DFT results

surface reaction CHNH_ads → CNH_ads + H_ads on NiSi(111), Ni/Si termination / rev-vdW-DF2 (remark: this method missed its lab check) / activation energy from the adsorbed reactant: 1.57 eV
CH₄* → CH₃* + H* on Cu(111) / r2SCAN+rVV10//rev-vdW-DF2 (remark: the same calculation in rev-vdW-DF2 missed its lab check) / activation energy from the adsorbed reactant: 1.46 eV / TS energy vs. gas-phase reactant: 1.30 eV
CHOH* → CH* + OH* on Al/Sc-terminated Al₃Sc(111) / r2SCAN+rVV10//rev-vdW-DF2 (remark: the same calculation in rev-vdW-DF2 missed its lab check) / activation energy from the adsorbed reactant: 0.47 eV
the reaction NH* → H* + N* on N/Ti-terminated TiN(100) / RPBE//rev-vdW-DF2 / activation energy from the adsorbed reactant: 2.58 eV
CH₂C(O)O* → CHC(O)O* + H* on Ir(211) / rev-vdW-DF2 (remark: this method missed its lab check) / activation energy from the adsorbed reactant: 0.68 eV
the reaction CH3C* → CH3* + C* on Si-terminated IrSi(011) (axes b < a < c) / RPBE//rev-vdW-DF2 / activation energy from the adsorbed reactant: 2.15 eV
reaction Mo((CH3)3CN)(N(CH3)2)* → Mo((CH3)3CN)* + N(CH3)2* on Mo(111) / rev-vdW-DF2 (remark: this method missed its lab check) / activation energy from the adsorbed reactant: 0.78 eV
SiBrI₃* → SiI₃* + Br* on the Si-terminated tetragonal MoSi₂(112) surface / r2SCAN+rVV10//rev-vdW-DF2 (remark: the same calculation in rev-vdW-DF2 missed its lab check) / activation energy from the adsorbed reactant: 0.32 eV / TS energy vs. gas-phase reactant: -0.49 eV
splitting of chemisorbed AlClI₂ into adsorbed AlClI and an iodine adatom on Al-terminated Al₃Ta(110) / optB88-vdW//rev-vdW-DF2 (remark: the same calculation in rev-vdW-DF2 missed its lab check) / activation energy from the adsorbed reactant: 0.35 eV / TS energy vs. gas-phase reactant: -2.17 eV
decomposition of adsorbed BOC(CH₃)(CHC(CH₃)(O)) to adsorbed acetylacetonate and adsorbed atomic boron on the (0001) surface of ruthenium, acac: acetylacetonate / RPBE//rev-vdW-DF2 / activation energy from the adsorbed reactant: 1.24 eV
the reaction CHNH* → CNH* + H* on Al-terminated RuAl(100) / RPBE//rev-vdW-DF2 / activation energy from the adsorbed reactant: 1.25 eV
reaction Al(N(CH3)2)2(Cp)* → Al(N(CH3)2)2* + (Cp)* on Al-terminated Al3Ti(110) / optB88-vdW//rev-vdW-DF2 (remark: the same calculation in rev-vdW-DF2 missed its lab check; the barrier may be too low, as DFT didn't follow the whole path) / activation energy from the adsorbed reactant: 0.48 eV / TS energy vs. gas-phase reactant: -2.25 eV
Ta(CH₃)₃Cl* → Ta(CH₃)₃* + Cl* on the N-terminated ε-TaN(10-11) surface / RPBE//rev-vdW-DF2 / activation energy from the adsorbed reactant: 0.40 eV
step c-[C(CH₃)(SiI₃)CHCHCHCH](ad) → c-[C(CH₃)(SiI₂)CHCHCHCH](ad) + I(ad) on the Si-terminated (011) facet of PtSi (b < a < c) / r2SCAN+rVV10//rev-vdW-DF2 (remark: the same calculation in rev-vdW-DF2 missed its lab check) / activation energy from the adsorbed reactant: 0.62 eV / TS energy vs. gas-phase reactant: -1.65 eV
AlH(CH₃)₂Cl* → AlH(CH₃)Cl* + CH₃* on Al/Ni-terminated NiAl(110) / r2SCAN+rVV10//rev-vdW-DF2 (remark: the same calculation in rev-vdW-DF2 missed its lab check; an earlier saddle may be higher) / activation energy from the adsorbed reactant: 0.26 eV
splitting of chemisorbed CH₃C(CH₂)CH₃ into adsorbed CH₃C(CH₂)CH₂ and a hydrogen adatom on Si-terminated Mo₃Si(110) / RPBE//rev-vdW-DF2 (remark: the reactant is unbound in this method, so this means little) / activation energy from the adsorbed reactant: 0.71 eV